RPBE//r²SCAN+rVV10 predicts that the etch step (*O)2SiF2 + CHF3(g) → (*O)SiF3 + *OCHF2 (CHF3 breaking the Si-O back bond) on α-quartz SiO2(0001) with 9.7 geminal silanols per nm² (1.44 nm² cell) (remark: not checked against measurements) has an adsorption energy before reaction (negative if bound) of 0.02 eV, a reaction energy (from the separated reactants to the product) of 2.85 eV and a reaction energy (from the separated reactants to the product, at the best site found) of 2.12 eV. rev-vdW-DF2 predicts that cyclo[CCCHCHCH] adsorbed on Mo(110) precovered with 10.7 O per nm² (in-plane cell area 1.12 nm²) (remark: this method missed its lab check on clean surfaces; the layer has a lower arrangement that the search missed) has a formation energy (against CH4(g) and H2(g)) of 5.06 eV and a change in adsorption energy from the clean surface (positive if weaker) of 0.99 eV. transition-state theory with Eckart tunneling on PBE0-D3(BJ)//ωB97X-D3(BJ) gives the gas-phase reaction Si(CH3)3(N(CH3)2) + Si(OH)(OSiH3)3 → Si(CH3)3(OSi(OSiH3)3) + HN(CH3)2 (second reactant: a molecular model of a lone silanol; surface modeled: silica) (remark: not checked against measurements) a log10 of the rate constant in cm³ molecule⁻¹ s⁻¹ (100 °C, high-pressure limit) of -21.5, a log10 of the rate constant in cm³ molecule⁻¹ s⁻¹ (200 °C, high-pressure limit) of -20.9, a log10 of the rate constant in cm³ molecule⁻¹ s⁻¹ (300 °C, high-pressure limit) of -20.4 and a log10 of the rate constant in cm³ molecule⁻¹ s⁻¹ (400 °C, high-pressure limit) of -20.0. optB88-vdW//rev-vdW-DF2 gives the Ru(10-15) surface with a cyclopentadienyl adlayer (in-plane cell area 1.69 nm²) (remark: not checked against measurements) a mean formation energy per adsorbate (4.1 per nm², against CH4(g) and H2(g)) of 4.45 eV. DD-PBE0 predicts that diffusion of the pair of substitutional Ge and a vacancy on Si sites along the Σ5 (001) twist grain boundary in diamond-cubic Si (in the 0 charge state) (remark: not checked against measurements; a lower path may exist) has a migration barrier (along [-130]) of 2.31 eV. r²SCAN on r²SCAN+rVV10 geometries gives a C atom (bonded to 3 H and C; one of 3 alike) of intact adsorbed InEt3 on a-InGaZnO4 functionalized with OH at 6.9 groups/nm² (adsorbate coverage of 0.86 per nm²) (remark: one small patch, and a learned potential made the glass; the surface is metastable, as it has a lower form) a Bader charge of C (ground state) of -0.03 e, a Bader charge of C (with the core hole, counting its charge) of -1.11 e, an adsorbate's gain of Bader electrons with the core hole (which overstates the charge transfer) of 0.06 and a range of the initial-state C 1s shifts over the like atoms (highest less lowest) of 0.11 eV. PW6B95-D3(BJ)//ωB97X-D3(BJ) predicts that the post-reaction complex of the abstraction Nb(CH3)3Cl2 + SiH3 → Nb(CH3)3Cl + SiH3Cl in the gas phase (multiplicity: doublet) (remark: not checked against measurements) has an enthalpy at 298 K relative to the separated reactants of -65.5 kJ/mol. PBEsol predicts that the Σ67 [1-10](337) STGB in fcc Cu (remark: not checked against measurements; a lower structure may exist; the work of separation may be too high; may not be converged; may depend on the cell's size) has a work of separation of 3.17 J/m².